PBEsol ΔSCF on HSE06 geometries run on Si(110)–SiO₂ interface, Si atom (bonded to 1 H at 1.70 Å and 4 Si at 2.33 to 2.54 Å; bonded to the added H; 6.8 Å into the Si from the interface) at interstitial H (charge -1; 8.2 Å into the Si from the interface) in a stack (remark: atoms' shifts narrowly missed their lab check; one small model of the interface; the frozen core made Si's shifts 12% too large in test molecules) finished: core-level Si 2p binding-energy shift (relative to the same atom without the defect) = -0.43 eV, initial-state part of the Si 2p shift (relative to the same atom without the defect) = -0.45 eV, final-state (screening) part of the Si 2p shift (relative to the same atom without the defect) = 0.02 eV
PBEsol ΔSCF on r2SCAN geometries run on elemental silicon, gold–oxygen defect pair (Au_Si–Oᵢ), charge -1, atom: Si with 1 O at 1.62 Å, 2 Si at 2.33 Å and 1 Au at 2.39 Å, 1.6 Å from the defect (remark: such values missed their lab check; one k-point can split like atoms by about 0.3 eV; the frozen core may make Si's shifts 10 to 20% too large; less sure, as charge may have moved towards the hole) finished: core-level Si 2p binding-energy shift (relative to the perfect crystal) = 0.43 eV
HSE06 ΔSCF run on Si₃N₄/Al₀.₂₅Ga₀.₇₅N stack with interfaces on the polar Al₀.₂₅Ga₀.₇₅N faces, Si atom (bonded to 3 N at 1.71 to 1.74 Å and 1 Si at 2.41 Å; 2.0 Å from the defect's centre; 0.7 Å into the amorphous Si3N4 from the interface at the N face (000-1) of Al0.25Ga0.75N) at an N vacancy (charge -1; 1.4 Å into the amorphous Si3N4 from the interface at the N face (000-1) of Al0.25Ga0.75N) in a stack (remark: atoms' shifts narrowly missed their lab check; one small model of the interface; the frozen core made Si's shifts 12% too large in test molecules) finished: core-level Si 2p binding-energy shift (relative to the same atom without the defect) = -1.46 eV
HSE06 ΔSCF run on Al-doped HfO₂/SiO₂ gate stack on Si(001), Si atom (bonded to 4 O at 1.61 to 1.62 Å; 2.9 Å into the amorphous SiO2 from the SiO2/HfO2 interface nearest the channel's upper face) in a stack (remark: atoms' shifts narrowly missed their lab check; one small model of the interface; the frozen core made Si's shifts 12% too large in test molecules; includes this model's interface dipole) finished: core-level Si 2p binding-energy shift (relative to the mean line inside the Si) = 3.48 eV
r2SCAN ΔSCF run on 4H-SiC (P63mc), interstitial C next to interstitial N, 4H polytype, charge +1, on the Si site with 4 C at 1.89 to 1.90 Å and the C site with 4 Si at 1.88 to 1.90 Å, atom: Si with 1 N at 1.82 Å and 3 C at 1.85 to 1.87 Å, 1.8 Å from the defect (remark: such values missed their lab check; the frozen core may make Si's shifts 10 to 20% too large) finished: core-level Si 2p binding-energy shift (relative to the same site in the perfect crystal) = 0.93 eV, core-level Si 2p binding-energy shift (relative to the mean over Si's sites in the perfect crystal) = 0.91 eV, initial-state part of the Si 2p shift (relative to the same site in the perfect crystal) = 0.88 eV, final-state (screening) part of the Si 2p shift (relative to the same site in the perfect crystal) = 0.05 eV
r2SCAN ΔSCF on HSE06 geometries run on Si₃N₄-covered GaN(11̄00), Si atom (bonded to 4 N at 1.69 to 1.76 Å; 4.6 Å into the amorphous Si3N4 from the interface) in a stack (remark: atoms' shifts narrowly missed their lab check; one small model of the interface; the frozen core made Si's shifts 12% too large in test molecules) finished: core-level Si 2p binding-energy shift (relative to the mean line inside the amorphous Si3N4) = -0.30 eV
r2SCAN ΔSCF on HSE06 geometries run on Si(001)–Si₄O₅N₂ interface, Si atom (bonded to 1 O at 1.67 Å, 1 H at 1.73 Å, 1 N at 1.75 Å and 2 Si at 2.36 to 2.41 Å; bonded to the added H; 0.8 Å into the Si from the interface) at interstitial H (charge -1; 1.9 Å into the Si from the interface) in a stack (remark: atoms' shifts narrowly missed their lab check; one small model of the interface; the frozen core made Si's shifts 12% too large in test molecules) finished: core-level Si 2p binding-energy shift (relative to the mean line inside the Si without the defect) = 0.64 eV
r2SCAN ΔSCF run on hafnium orthosilicate (I4₁/amd, tetragonal), vacancy–hydrogen defect pair (V_Hf–Hᵢ), charge -3, atom: Si with 4 O at 1.58 to 1.66 Å, 2.8 Å from the defect (remark: such values missed their lab check; the frozen core may make Si's shifts 10 to 20% too large) finished: core-level Si 2p binding-energy shift (relative to the perfect crystal) = -1.37 eV, initial-state part of the Si 2p shift (relative to the perfect crystal) = -1.38 eV, final-state (screening) part of the Si 2p shift (relative to the perfect crystal) = 0.01 eV